Computed values

formula, symmetry, case, method, remark, result
orthorhombic Ni2Si (dinickel silicide), Pnma, "vacancy-mediated migration of Ga, Ni sublattice, paired with V_Ni, lattice parameters b < a < c, rich limits at the elemental references or the onset of spontaneous vacancy formation, other compounds not considered", RPBE on r2SCAN geometries, the same calculation in r2SCAN missed its lab check; diffusion in real samples may be far faster, "E_a for diffusion, equilibrium c_v, Ni-rich 1.93 eV; E_a for diffusion, equilibrium c_v, Si-rich 1.16 eV"
NbN, P-6m2, "Y migration by the vacancy mechanism, on Nb's site, paired with a vacancy of Nb, rich limits set by the pure elements or spontaneous vacancies, ignoring other compounds", r2SCAN, this method missed its lab check; diffusion in real samples may be far faster, "E_a for diffusion, equilibrium c_v, Nb-rich 5.97 eV; E_a for diffusion, equilibrium c_v, N-rich 3.31 eV"
trigonal Al3Ni2, P-3m1, "vacancy-mediated migration of Au, Ni-substitutional, in a pair with V_Ni, rich limits at Δμ_i = 0 or zero vacancy formation energy, whichever is reached first, without other compounds", RPBE on r2SCAN geometries, "the same calculation in r2SCAN missed its lab check; the whole cell distorts, so it may depend on the cell's size; an upper bound; diffusion in real samples may be far faster", "E_a for diffusion, equilibrium c_v, Ni-rich 4.34 eV; E_a for diffusion, equilibrium c_v, Al-rich 2.85 eV"
hexagonal Pd2Si (palladium silicide), P-62m, "vacancy-mediated migration of Be, Pd-substitutional, in a pair with V_Pd, rich limits at Δμ_i = 0 or zero vacancy formation energy, whichever is reached first, without other compounds", PBEsol on r2SCAN geometries, "the same calculation in r2SCAN missed its lab check; the whole cell distorts, so it may depend on the cell's size; diffusion in real samples may be far faster", "E_a for diffusion, equilibrium c_v, Pd-rich 2.64 eV; E_a for diffusion, equilibrium c_v, Si-rich 1.49 eV"
hexagonal V2AlC (vanadium aluminum carbide), P63/mmc, "vacancy-mediated migration of Ag, substituting for Al, as a complex with a vacant Al site", RPBE on r2SCAN geometries, the same calculation in r2SCAN missed its lab check; diffusion in real samples may be far faster, Q with thermal equilibrium vacancies (relative to bulk Al) 3.45 eV
orthorhombic TiSi2 (titanium disilicide), Cmcm, "vacancy-mediated migration of Os, on the Ti site, paired with a V_Ti, axes a < c < b, rich limits from the pure elements or spontaneous vacancy formation, competing phases ignored", r2SCAN, this method missed its lab check; an upper bound; diffusion in real samples may be far faster, "E_a for diffusion, equilibrium c_v, Ti-rich 6.82 eV; E_a for diffusion, equilibrium c_v, Si-rich 5.42 eV"
tetragonal Ti2CN, I41/amd, "vacancy-mediated migration of Ir, ordered compound, not a random alloy, X_Ti–V_Ti pair (X = migrating atom)", PBEsol on r2SCAN geometries, the same calculation in r2SCAN missed its lab check; diffusion in real samples may be far faster, Q with thermal equilibrium vacancies (relative to bulk Ti) 9.92 eV
HfC, Fm-3m, "Ag migration by the vacancy mechanism, on Hf's site, paired with a vacancy of Hf, rich limits set by the pure elements or spontaneous vacancies, ignoring other compounds", RPBE on r2SCAN geometries, the same calculation in r2SCAN missed its lab check; an upper bound; a lower path may be missing; diffusion in real samples may be far faster, "E_a for diffusion, equilibrium c_v, Hf-rich 10.51 eV; E_a for diffusion, equilibrium c_v, C-rich 9.39 eV"
hexagonal Zr (zirconium), P63/mmc, "vacancy-mediated migration of Ge, substituting for Zr, as a complex with a vacant Zr site", optB86b-vdW on r2SCAN geometries, the same calculation in r2SCAN missed its lab check on differences between solutes, "activation energy for diffusion including vacancy formation, thermal equilibrium vacancies 3.04 eV; activation energy of diffusion at a fixed vacancy concentration 0.87 eV"
cubic PtAl2 (platinum dialuminide), Fm-3m, "vacancy-mediated migration of W, Al-substitutional, in a pair with V_Al, rich limits at Δμ_i = 0 or zero vacancy formation energy, whichever is reached first, without other compounds", PBEsol on r2SCAN geometries, the same calculation in r2SCAN missed its lab check; diffusion in real samples may be far faster, "E_a for diffusion, equilibrium c_v, Pt-rich 2.80 eV; E_a for diffusion, equilibrium c_v, Al-rich 4.10 eV"
ZrC, Fm-3m, "Ni migration by the vacancy mechanism, on Zr's site, paired with a vacancy of Zr, rich limits set by the pure elements or spontaneous vacancies, ignoring other compounds", r2SCAN, this method missed its lab check; a lower path may be missing; diffusion in real samples may be far faster, "E_a for diffusion, equilibrium c_v, Zr-rich 9.23 eV; E_a for diffusion, equilibrium c_v, C-rich 8.08 eV"
orthorhombic RhSi (rhodium silicide), Pnma, "vacancy-mediated migration of Ir, Ir_Si + V_Si start, lowest-energy pair with Ir on the Rh site, axes b < a < c, rich limits from the elemental phases or spontaneous vacancy formation, competing phases ignored", r2SCAN, this method missed its lab check; may not be converged with the cell's size; diffusion in real samples may be far faster, "E_a for diffusion, equilibrium c_v, Rh-rich 1.56 eV; E_a for diffusion, equilibrium c_v, Si-rich 3.25 eV"